Computed values

* Ru3Ni in Pmmm: rev-vdW-DF2 theoretical band gap 0.0 eV
* NbRuBa2O6 in P4/mmm, under uniaxial strain of +1% in the [110] direction: LDA density of states within about 0.2 eV of the Fermi level 0.423 states/eV per atom, spin polarisation near the Fermi level -4.89 %, largest spin moment on one atom 0.361 μB
* ScGe2SbSe5 in P3m1: LDA theoretical smallest direct gap 0.559 eV
* CrHfN2 in P-6m2: PBEsol volume 10 Å³ per atom
* Mo4S7Se in P3m1: PBE+D3(BJ) hole mass (harmonic mean over directions) 0.958 m_e
* NiAs-type vanadium monosulfide: SCAN formation energy -1.0 eV per atom [observed: formation enthalpy -188 kJ/mol (B8, 298 K)]
* Cu2ScGaO4 in Imm2: SevenNet-0 (machine-learned potential) formation energy -1.9 eV per atom
* InBiTe3, free-standing 2D crystal: LDA lowest optical phonon at the zone centre (negative if imaginary) 26.13 cm⁻¹